Simulation summary

* Nb2ZrHfBa4O12 (space group P4/mmm): SevenNet-0 (machine-learned potential) (remark: without LO-TO splitting) highest-frequency Γ mode without LO–TO splitting 734 cm^-1